N on S's site beside N on S's site across the layer in free-standing monolayer 2H-MoS2; rev-vdW-DF2 (remark: not checked against measurements); E<sub>f</sub>(q=0), references N<sub>2</sub> gas and α-S: 3.40 eV
V_S in free-standing monolayer 2H-WS<sub>2</sub>; HSE06 (remark: not checked against measurements); formation energy of the neutral defect relative to α-S: 3.06 eV; formation energy in charge state 0 with the chemical potentials at the W-rich limit: 1.68 eV; formation energy in charge state 0 with the chemical potentials at the S-rich limit: 3.06 eV